aqueous cleavage of the Si-N bond of Si(OH)2-NH in the ring Si(OH)2NH(SiH2NH)2 (a cluster model of silicon nitride) by HF with H3O⁺, associative route in 1 M pre-associated etchant with 3 extra explicit solvent waters by LC-ωPBE-D3(BJ)/SMD//B3LYP-D4 (remark: this method missed its lab check; the change with temperature is unreliable; ωB97M-V's Si-N barriers are far below those from measured etch rates) -> log10 k (Eyring, per bond, k in s⁻¹, 80 °C, 1 M preassociated etchant) 7.9
oxidation of the Si-Si bond in the silicon cluster model Si(OH)3-SiH3 by H2O2 in aqueous solution, microsolvated by 4 additional H2O, c(etchant) = 1 mol/L, oxidation in multiple steps by PBE0-D3(BJ)/SMD//B3LYP-D4 (remark: this method missed its lab check; the change with temperature is unreliable) -> log₁₀(k_TST/s⁻¹) per bond (80 °C, [etchant] = 1 M) -0.7
the aqueous cleavage of the Si-O bond of Si(OH)2-O in the ring Si(OH)2O(Si(OH)2O)2 (a cluster model of strained SiO2) by water, 3 further explicit waters, in pure water, associative path by ωB97M-V/C-PCM//B3LYP-D4 (remark: this method missed its lab check; the change with temperature is unreliable) -> log10(k_Eyring/s⁻¹) per bond at 80 °C in pure water -1.9, log10(k_Eyring/s⁻¹) per bond at 160 °C in pure water -1.1
OH⁻ attack on a Hf(OH)3-OHf(OH)3 cluster representing HfO2 with Hf–O bond rupture in aqueous medium, 4 additional explicit water molecules, 1 M etchant, hydrolysis by r²SCAN-D4/SMD//B3LYP-D4 (remark: this method missed its lab check; the change with temperature is unreliable; the metal has fewer neighbors than in many solids, so may react far more easily than its film; the metal may hold too few waters; ωB97M-V's barriers on metals are below measured ones; forms with a further bridge, which can be much lower, were left out) -> log₁₀(k_TST/s⁻¹) per bond (80 °C, [etchant] = 1 M) 6.0